GGA-PBE gives Zr<sub>2</sub>LaKO<sub>6</sub> in Pmm2 (cell parameters taken from KLaTi<sub>2</sub>O<sub>6</sub>) (remark: without LO-TO splitting) a highest phonon wavenumber at q = 0 (without LO–TO splitting) of 935 cm^-1.

r²SCAN predicts that Cd<sub>2</sub>SSe in P-6m2 ((0001) biaxial strain, ε<sub>∥</sub> = +2.4%, ε<sub>⊥</sub> = 0) (remark: without LO-TO splitting) has a highest phonon wavenumber at q = 0 (without LO–TO splitting) of 203 cm^-1.

GGA-PBEsol gives KLaMoO₄ in P4/nmm (remark: without LO-TO splitting) a highest phonon wavenumber at q = 0 (without LO–TO splitting) of 754 cm^-1.

GGA-PBEsol predicts that Cu<sub>4</sub>NBr in P-43m (remark: without LO-TO splitting) has a highest phonon wavenumber at q = 0 (without LO–TO splitting) of 695 cm^-1.

GGA-PBE predicts that Sn<sub>2</sub>ZnNi in P-3m1 ((0001) biaxial strain, ε<sub>∥</sub> = -3%, ε<sub>⊥</sub> = 0) (remark: without LO-TO splitting) has a highest phonon wavenumber at q = 0 (without LO–TO splitting) of 226 cm^-1.

PET-OMAD-S+D3(BJ) (machine-learned potential) predicts that W<sub>2</sub>InNaO<sub>8</sub> in P2 (remark: without LO-TO splitting) has a highest phonon wavenumber at q = 0 (without LO–TO splitting) of 904 cm^-1.

EAM (force field) gives CuAl in P-6m2 (ε_[1-100] = +1%, uniaxial) (remark: without LO-TO splitting) a highest phonon wavenumber at q = 0 (without LO–TO splitting) of 305 cm^-1.

MACE-MPA-0 (machine-learned potential) predicts that VTa<sub>2</sub>N<sub>3</sub> in P-6 (remark: without LO-TO splitting) has a highest phonon wavenumber at q = 0 (without LO–TO splitting) of 479 cm^-1.